Task: estimate the r2SCAN meta-GGA result for Pt4Ni4Co5 [I4/m].
Answer: Pt-site Vzz 4.63 ×10²¹ V/m² and EFG asymmetry parameter η at the Pt site 0.28

Q: What does r2SCAN meta-GGA give for HgMgPbF6 [P-31c]?
A: The Hg-site Vzz is 13.2 ×10²¹ V/m², the EFG asymmetry parameter η at the Hg site is 0.00, the Hg quadrupolar coupling constant CQ (absolute value) is 124 MHz and the highest-frequency Hg NQR line is 61.9 MHz.

Task: estimate the r2SCAN meta-GGA result for Sn2In3PtBa3 [P-62m].
Answer: Pt-site Vzz -11.5 ×10²¹ V/m² and EFG asymmetry parameter η at the Pt site 0.00

Q: What does r2SCAN+rVV10 give for AuScTe2 [Amm2]?
A: The Au-site Vzz is 3.02 ×10²¹ V/m², the EFG asymmetry parameter η at the Au site is 0.84, the Au quadrupolar coupling constant CQ (absolute value) is 40.0 MHz and the highest-frequency Au NQR line is 22.2 MHz.